1. W2Se3S, sheet, +1.2% biaxial strain in its plane: DFT (PBEsol) direction-averaged hole mass mh (harmonic mean) 0.425 m_0